Calculated properties

the reaction CH3CH(CH2)NC(CH3)NCH(CH3)CH3* + O* → CH3CH(CH)NC(CH3)NCH(CH3)CH3* + OH* on Co(0001) | r2SCAN+rVV10//rev-vdW-DF2 (remark: not checked against measurements) | Δ_rE for separately adsorbed species: 0.19 eV
conversion of the ring species cyclo[CH2CH2CH2CHCH]* to cyclo[CH2CH2CHCHCH]* with release of H* onto Ru(0001) | r2SCAN+rVV10//rev-vdW-DF2 (remark: not checked against measurements) | Δ_rE for separately adsorbed species: -0.45 eV
surface reaction NO(ads) → N(ads) + O(ads) on Si-terminated Mo3Si(110) | r2SCAN+rVV10//rev-vdW-DF2 (remark: not checked against measurements) | Δ_rE for separately adsorbed species: -2.21 eV
native oxide of Co metal (wurtzite CoO(0001) model, 5.7 bridging OH groups per nm²), reaction Mo(NMe2)4 → Mo(NMe2)3* + NMe2* (with further changes of bonds; Mo(NMe2)4 = tetrakis(dimethylamido)molybdenum), 1.40 nm² cell | HSE06-D3(BJ)//r2SCAN+rVV10 (remark: not checked against measurements; other bonds change too) | ΔE_r for forming the adsorbed products from the non-interacting reactants: -1.47 eV
reaction Al(C2H5)2(MeCp)* → Al(C2H5)(MeCp)* + C2H5* on Al/Sc-terminated Al3Sc(111) | r2SCAN+rVV10//rev-vdW-DF2 (remark: this method puts whole depositions too far uphill) | Δ_rE for separately adsorbed species: -0.15 eV
(110) surface of tungsten carrying 0.9 Br per nm² on the terrace, etch step *WBr3 + *Br → WBr4(g) (the W is an adatom, and takes Br from the terrace), 1.13 nm² cell | RPBE//r2SCAN+rVV10 (remark: not checked against measurements; the initial surface has a lower form) | reaction energy to the adsorbed product in its lowest form found: 0.29 eV
amorphous InGaZnO4, reaction Zn-O + H2O → Zn-OH + H-O of one molecule with one Zn-O bond, at one 1.98 Å bond picked as typical, with the attacked Zn bonded to 4 O, and the leaving O to 3 Zn and 1 In at angles of 86°, 109° and 114° to the bond | rev-vdW-DF2 on r2SCAN+rVV10 geometries (remark: the same calculation in r2SCAN+rVV10 missed its lab check on reaction energies; a learned potential made the glass; other bonds change too; the search is unsure in glasses with a metal; the molecule falls apart with no barrier; includes a lasting rearrangement of the glass) | Δ_rE relative to the infinitely separated molecule and glass, negative if exoergic: 0.90 eV
dimer-reconstructed Si(100)-(2×1) surface with each dimer atom capped by one H, etch step (*Si)SiH3 + *Si-H → *Si-*Si + SiH4(g), where the two that stay were already bonded before the step (SiH4 leaving, with a neighbour's H; once the site has reacted with 2 H2), 1.18 nm² cell | r2SCAN+rVV10 (remark: not checked against measurements) | ΔE_rxn (separated products, best site found): 1.63 eV | ΔE_rxn (to adsorbed products): 1.73 eV
reaction Ni(PF3)* → Ni* + PF3* on Si-terminated NiSi2(111) | optB88-vdW//rev-vdW-DF2 (remark: this method puts whole depositions too far uphill) | Δ_rE for separately adsorbed species: 1.00 eV
PSG with a 1:8 P:Si atomic ratio (modeled as Si32P4O74), reaction Si-O + HCl → Si-Cl + H-O of one molecule with one Si-O bond, lowest found in a search over such bonds | PBE0-D3(BJ) on r2SCAN+rVV10 geometries (remark: the same calculation in r2SCAN+rVV10 missed its lab check on reaction energies; the glass is a bond-switching model) | Δ_rE relative to the infinitely separated molecule and glass, negative if exoergic: -0.26 eV
TiN (100), bare, reaction [C2H5O]* + MoOCl4 → Cl* + [C2H5O]MoOCl3 at a full inhibitor layer of ethanol (bound by EtOH → C2H5O* + ½ H2; 6.7 per nm²), less one molecule per cell,, 1.78 nm² cell | optB88-vdW//r2SCAN+rVV10 (remark: not checked against measurements) | overall reaction energy, separated reactants to separated products: -0.12 eV
decomposition of surface-bound SiCl2 to surface-bound SiCl and Cl on Mo(110) with 14.3 coadsorbed Si atoms per nm², 1.12 nm² cell | rev-vdW-DF2 (remark: not checked against measurements; the surface itself rearranges; the layer rearranges into a higher form than its reference, and a lower one may exist) | Δ_rE for separately adsorbed species: -0.17 eV
a-AlOF, ligand transfer F* + TiCl4 → Cl* + TiFCl3, which hands Cl to a top Al atom (originally bonded to 4 F and 2 O), 1.39 nm² cell | rev-vdW-DF2//r2SCAN+rVV10 (remark: not checked against measurements; one site of one small amorphous model; the product has a lower form; the starting site has a lower form) | overall reaction energy, separated reactants to separated products: 1.07 eV | energy to desorb the gaseous product: 1.29 eV
amorphous SiO2 with 4.1 OH/nm², reaction [C4H10O2Si]H* + Hf(NMe2)4 → [C4H10O2Si]Hf(NMe2)3* + HNMe2 (Hf(NMe2)4 = tetrakis(dimethylamido)hafnium) at a full inhibitor layer of butyltrihydroxysilane (bound by Si(nBu)(OH)3 + H* → SiC4H11O2* + H2O; 2.8 per nm²), less one molecule per cell,, 1.45 nm² cell | ωB97M-V//r2SCAN+rVV10 (remark: not checked against measurements; one patch of a glass that a learned potential made; the slab has a lower form) | ΔE_r for forming the adsorbed products from the non-interacting reactants: -2.73 eV | overall reaction energy, separated reactants to separated products: -1.50 eV
surface reaction Co(CO)(NO)_ads → Co(NO)_ads + CO_ads at the Al/Co-terminated (110) surface of CoAl | rev-vdW-DF2 (remark: this method puts whole depositions too far uphill) | Δ_rE for separately adsorbed species: 0.00 eV
surface reaction SiCl2I2_ads → SiCl2I_ads + I_ads on CoSi(100), Co/Si termination | optB88-vdW//rev-vdW-DF2 (remark: not checked against measurements; an adsorbed state has a lower form, perhaps behind a barrier) | Δ_rE for separately adsorbed species: -1.51 eV
decomposition of surface-bound N2H4 to surface-bound NH2NH and H on Rh(111) with 4.0 coadsorbed Cl atoms per nm², 1.01 nm² cell | r2SCAN+rVV10//rev-vdW-DF2 (remark: not checked against measurements; the slab's lower magnetic state isn't used) | Δ_rE for separately adsorbed species: 0.02 eV
Si0.5Ge0.5(100) 2×1 with a single F bonded to each dimer atom, etch step (*Ge)SiF3 + *Ge-F → *Ge + *Ge + SiF4(g) (SiF4 leaving, with a neighbour's F; once the site has reacted with 2 F2), at a site where one Si atom starts bonded to F at 1.56, F at 1.59, F at 1.59, Ge at 2.36 Å, 1.22 nm² cell | rev-vdW-DF2//r2SCAN+rVV10 (remark: not checked against measurements; one random arrangement of the alloy) | ΔE_rxn (to adsorbed products): -1.01 eV
CH2C* → CH2* + C* on Si-terminated PtSi(011) (b < a < c setting) | RPBE//rev-vdW-DF2 (remark: not checked against measurements; the surface itself rearranges) | Δ_rE for separately adsorbed species: 1.49 eV
Cu (111), bare, reaction HfCp2Cl2 → Hf(C5H5)2Cl* + Cl* (HfCp2Cl2 = dichlorobis(cyclopentadienyl)hafnium) at a full inhibitor layer of aniline (bound by aniline → C6H6N* + ½ H2; 5.4 per nm²), less one molecule per cell,, 1.48 nm² cell | r2SCAN+rVV10 (remark: not checked against measurements; a product has no bond to the surface, and might desorb; a surface atom is drawn up, over an unknown barrier) | ΔE_r for forming the adsorbed products from the non-interacting reactants: 1.53 eV
SiBr2N(CH3)2(a) → SiBrN(CH3)2(a) + Br(a) on the Si-terminated (111) face of TiSi2, Strukturbericht C54 | optB88-vdW//rev-vdW-DF2 (remark: not checked against measurements) | Δ_rE for separately adsorbed species: 0.23 eV
CH3CH(CH2)CH3 transfer from Al(CH3CH(CH2)CH3)3Cl* to Ir(CO)3* forming Al(CH3CH(CH2)CH3)2Cl* and Ir(CH3CH(CH2)CH3)(CO)3* on Al/Ir-terminated IrAl(110) | optB88-vdW//rev-vdW-DF2 (remark: this method puts whole depositions too far uphill; a bond is so stretched that an adsorbate may be little more than its pieces; an adsorbate has partly split) | Δ_rE for separately adsorbed species: -1.08 eV
hydroxylated m-ZrO2(-111) surface (4.5 bridging OH/nm²), reaction [C4H10O3P]H* + MoO2Cl2 → [C4H10O3P]MoO2Cl* + HCl at a full inhibitor layer of butylphosphonic acid (bound by BuPO3H2 + OH* → PC4H10O3* + H2O; 4.5 per nm²), 1.33 nm² cell | HSE06-D3(BJ)//r2SCAN+rVV10 (remark: not checked against measurements; a chelated product may be lower; the reference layer relaxed to a lower form) | ΔE_r for forming the adsorbed products from the non-interacting reactants: -0.40 eV
amorphous Al2O3 with 7.2 OH per nm², reaction O-H* + MoF6 → O-MoF5* + HF at a full inhibitor layer of bis(dimethylamino)dimethylsilane (bound by SiMe2(NMe2)2 + H* → SiC4H12N* + C2H7N; 1.8 per nm²), 1.11 nm² cell | optB88-vdW//r2SCAN+rVV10 (remark: not checked against measurements; one patch of a glass that a learned potential made; the slab has a lower form) | ΔE_r for forming the adsorbed products from the non-interacting reactants: -1.90 eV | overall reaction energy, separated reactants to separated products: -1.16 eV